DFT results

formula  system  functional  result
gaseous Zn(OSiH3)⁻  singlet, anion of: (siloxo)zinc  ωB97X-D3(BJ)  distance between the zinc and oxygen atoms 2.042 Å
gaseous Zn(OH)⁻  singlet, anion of: hydroxozinc  ωB97X-D3(BJ)  distance between the zinc and oxygen atoms 1.961 Å
gaseous Zn(dmae)⁻  singlet, rearranged, anion of: (2-dimethylaminoethoxo)zinc  ωB97X-D3(BJ)  distance between the zinc and oxygen atoms 2.018 Å; distance between the zinc and nitrogen atoms 4.971 Å
first transition state in the aqueous cleavage of the Zn-O bond of Zn(OH)(H2O)2-OIn(OH)2(H2O) (a cluster model of an oxide of In, Ga, Zn or Sn, such as IGZO or ITO) by H3PO4  3 further explicit waters, etchant at 1 mol/L, a path on which the metal first binds the new group; at this point: Zn-O forms  B3LYP-D4/C-PCM  length of the Zn–O bond to the leaving group 1.985 Å; magnitude of the unstable-mode frequency 96 1/cm; Zn-O distance (forming bond) 2.616 Å; angle between the incoming and leaving groups at the reaction center 82 degrees